formula & symmetry & case & method & remark & result \\
\hline
Pt4Y2Sr3 & #12 & - & r2SCAN & - & V/N 28 Å³ per atom \\
Sn3GeSi2N8 & R3m & neutral N vacancy (next to 1 Ge), 28-atom cell & optPBE-vdW & - & computed electronic gap between occupied and empty levels 0.000 eV \\
purple plague (AuAl2) & Fm-3m & Nb substituting for Al, 1 in 16 & PBEsol & - & mean density of states in a window of roughly ±0.4 eV centred on E_F 0.310 states/eV per atom \\
ordered In0.5Al0.5P0.75As0.25 & #156 & (11-20) slab, 6.1 Å thin film & CHGNet 0.3.0 (machine-learned potential) & - & surface formation energy 0.3 J/m^2 \\
ZrMoSi4C6 & Pmm2 & neutral C-on-Si antisite (site 3 of 4), 48-atom cell & r2SCAN & - & mean density of states in a window of roughly ±0.4 eV centred on E_F 0.198 states/eV per atom \\
K2BaThS4 & P2/m & Cl substituting for S (next to 2 Ba, 3 K and 1 Th), 1 in 16 & PBEsol & doubtful: the moment doesn't fit the electron count, so bands are partly filled on this k-mesh & computed largest gap near E_F 2.315 eV; computed electronic gap between occupied and empty levels 0.000 eV \\
Zn3Hf5 & #123 & (110) slab, 9.0 Å thin film & r2SCAN & - & surface formation energy 2.0 J/m^2 \\
TeO2 & #43 & (010) slab, 10.6 Å thin film & HSE06 & - & average nearest-neighbor distance 1.852 Å; slab thickness between the outermost nuclei 8.137 Å; shortest interatomic contact 1.791 Å \\
VMoS2Se2 & #6 & neutral sulfur-on-molybdenum antisite defect (S_Mo) (next to 4 S and 2 Se), 24-atom supercell & rVV10 & - & mean density of states in a window of roughly ±0.4 eV centred on E_F 0.393 states/eV per atom; DOS spin polarization near E_F -17.95 %; total spin magnetic moment of the cell 3.556 μ_B; maximum local spin moment 0.831 μ_B \\
Nb2C & - & (010)-oriented slab, roughly 8 Å in thickness, outermost Nb sites occupied by V & r2SCAN & - & workfunction 3.8 eV \\
Al9Sc2Mg & #123 & neutral aluminum-on-scandium antisite defect (AlSc), 48-atom cell, chemical potentials of the pure elements & PBEsol & - & formation energy 2.2 eV \\
Ti3FeN & Cmcm & (110) surface, 11.4 Å film & optPBE-vdW & - & workfunction 3.3 eV \\
CdZn4O5 & I-4m2 & Cu substituting for Zn (site 1 of 2), 1 in 20 & HLE16 & - & total spin magnetic moment of the cell 0.988 μ_B; maximum local spin moment 0.471 μ_B \\
CoPdAg2F6 & #2 & (110) slab, 9.6 Å thin film & HSEsol & - & computed bandgap 0.5 eV \\
MgZn2Se2Te & Imm2 & (100) surface, 4.1 Å film & HSE06 & - & computed E_g^dir 3.579 eV \\
ScSrSb & #129 & hafnium substituting for scandium (HfSc), 1/8 substitution & HISS & - & mean density of states in a window of roughly ±0.4 eV centred on E_F 0.480 states/eV per atom \\
Bi2AsS2 & C2/m & - & PBEsol & - & E_form -0.2 eV atom⁻¹ \\
ordered Mg0.25Cd0.75S0.5Te0.5 & #8 & (010) slab, 8.7 Å thin film & r2SCAN & - & electron affinity χ 3.7 eV \\
Ti3Pt & Pm-3n & - & PBEsol & - & E_form -0.7 eV atom⁻¹ \\
ordered TiCl1.5I1.5 & #38 & neutral chlorine-on-iodine antisite defect (ClI) (site 1 of 2), 32-atom supercell & r²SCAN+D3(BJ) & - & mean density of states in a window of roughly ±0.4 eV centred on E_F 0.433 states/eV per atom; total spin magnetic moment of the cell 0.001 μ_B; maximum local spin moment 0.004 μ_B \\
Rh2KP2 & #139 & (101) slab, 3.7 Å thin film & PBEsol & - & surface formation energy 1.2 J/m^2 \\
CuI2Br & #11 & (010) slab, 11.9 Å thin film & r2SCAN & - & average nearest-neighbor distance 2.500 Å; slab thickness between the outermost nuclei 10.68 Å; shortest interatomic contact 2.408 Å \\
V2RuBaO8 & #164 & molybdenum substituting for vanadium (Mo_V), 1/6 substitution & HSE06 & - & mean density of states in a window of roughly ±0.4 eV centred on E_F 0.082 states/eV per atom; DOS spin polarization near E_F -100 %; total spin magnetic moment of the cell 5 μ_B; maximum local spin moment 1.090 μ_B \\
CuK2Br3 & #62 & neutral potassium interstitial (K_i), 48-atom supercell & r2SCAN & - & maximum change in position of a host atom 0.485 Å \\
Al4B4N7P & Pm & - & PBEsol & - & mean density of states in a window of roughly ±0.4 eV centred on E_F 0.101 states/eV per atom \\
AlAgCoTi & #99 & neutral cobalt vacancy (VCo), 32-atom cell, chemical potentials of the pure elements & PBEsol & doubtful: the cells may be in different spin or electronic states, so their differences needn't come from the stated change & formation energy 1.5 eV \\
Au8In & C2/m & neutral Au vacancy (site 2 of 3), 27-atom cell & PBEsol & - & mean density of states in a window of roughly ±0.4 eV centred on E_F 0.310 states/eV per atom \\
Rh2Pt & Pnma & (100) surface, 5.4 Å film & r2SCAN & - & computed bandgap 0.0 eV \\
Rb2LiRhH6 & P-3m1 & - & r²SCAN+D3(BJ) & - & V/N 15 Å³ per atom \\
TaNbMnB4 & Imm2 & (010) surface, 4.8 Å film & HSE06 & - & computed bandgap 0.0 eV \\
CoFe2Mn2 & #160 & - & r2SCAN & - & E_form 0.6 eV atom⁻¹ \\
ordered Ga0.5Al0.5Se0.5S0.5 & #156 & ultrathin sheet, 2L & vdW-DF3-opt1 & doubtful & IP 5.0 eV \\